First-principles data

KNaAsP₂ in No. 69; r2SCAN+rVV10; density: 2.67 g/cm³; cohesive energy: 2.92 eV/atom